Simulation summary

Formula; Space group; System; Method; Remark; Result
Zn3Hf2Sc; P4/mmm, #123; -; r2SCAN; -; cell volume per atom 17.9 Å^3/atom
YS; -; slab model of the (001) surface, about 11 Å thick; PBEsol; -; work function 2.46 eV
V3Te; Pm-3n, #223; iodine on the tellurium site, 1 in 8; MS-B86bl; -; mean density of states in a window of roughly ±0.4 eV centred on E_F 0.644 states/eV per atom
CdMg5S6; C2/m, #12; (010) face, 11.1 Å film; HSE12; -; theoretical E_gap 2.79 eV
CsCl-type RhIn; Pm-3m; Na substituting for Rh, 1 in 16; GAM; -; mean density of states in a window of roughly ±0.4 eV centred on E_F 0.494 states/eV per atom
SnO2; P-3m1, #164; two-dimensional crystal, 3 layers; optB88-vdW; -; hole conductivity effective mass (directional harmonic mean) 4.687 m_0
AlMo2Ti; F-43m, #216; -; r2SCAN+rVV10; -; enthalpy of formation -0.22 eV/atom
Fe2CoPd; P4/mmm; Rh substituting for Co (14-fold site), 8.33% Rh; PBEsol; -; "unit-cell parameter a 2.716 Å; c-axis length 19.86 Å; ⟨d⟩ from the doped site to its 14 NNs 2.615 Å; volumetric strain based on volume per atom 0.657 %"
Bi2RuO6; C2/m, #12; -; PBEsol+DMFT; -; "largest persistent d-electron local moment in the paramagnet 0.262 μB; instantaneous d-shell moment (maximum over sites) 1.677 μB"
Y3Mg8Ca; P3m1, #156; neutral vacancy on the yttrium sublattice (next to 3 Ca, 12 Mg and 1 Y), 36-atom cell; PBEsol; -; mean density of states in a window of roughly ±0.4 eV centred on E_F 0.958 states/eV per atom
In2Ag2SO3; Pm, #6; neutral vacancy on the silver sublattice (next to 1 O and 1 S), 32-atom cell, from the pure elements; HSE06; doubtful: it includes the strain energy of another functional's geometry; E_f 0.45 eV
VRb2Cl3F; Immm, #71; (100) face, 4.2 Å film; PBEsol; not the ground state; conduction band minimum below the vacuum level 2.11 eV
TlCd2AgS4; I-42m, #121; -; HSE06; -; theoretical E_gap 1.25 eV
W7V2; P-3m1, #164; (10-10) face, 7.6 Å film; r2SCAN; -; specific surface energy 3.72 J m-2
6H-BaRuO3; P63/mmc; S substituting for O (site 2 of 2), 1 in 18; SevenNet-0 (machine-learned potential); -; ΔE_sub 2.28 eV
Ir3Cr; Pm-3m, #221; rhodium on the iridium site, 1 in 24; r2SCAN; -; "mean density of states in a window of roughly ±0.4 eV centred on E_F 0.716 states/eV per atom; spin polarization ratio near the Fermi energy 31.98 %; total magnetic moment per cell 11.64 μB; maximum spin magnetic moment on a single atom 2.463 μB"
MnPt2Sn4; R-3m; Au substituting for Pt, 1 in 8; r2SCAN; -; "unit-cell parameter a 4.390 Å; c-axis length 27.42 Å; ⟨d⟩ from the doped site to its 8 NNs 2.824 Å; volumetric strain based on volume per atom 0.922 %"
MnCs3I5; I4/mcm, #140; -; r2SCAN+rVV10; -; maximum spin magnetic moment on a single atom 4.506 μB
V2FeAg2RbO8; P-3, #147; neutral vanadium antisite on the silver site, 42-atom cell; PBEsol; "not the ground state; doubtful: the moment doesn't fit the electron count, so bands are partly filled on this k-mesh"; "total magnetic moment per cell 14.37 μB; maximum spin magnetic moment on a single atom 3.471 μB"
RbLaS2; R-3m; (11-20) surface, 4.3 Å film; GW (G₀W₀@r2SCAN); doubtful; theoretical direct band gap 5.493 eV
InTl4Br5; I4/m, #87; (100) face, 20.7 Å film; PBEsol; -; specific surface energy 0.10 J m-2
Au2Pd6Nb; Immm, #71; -; PBEsol+DMFT; -; theoretical E_gap 0.00 eV
In2SeS; P63mc, #186; two-dimensional crystal, 2 layers; HSE06+D3; -; ionization potential 6.34 eV
Ru5ZrSc4; P4/mmm, #123; (110) face, 4.5 Å film; r2SCAN; -; specific surface energy 2.05 J m-2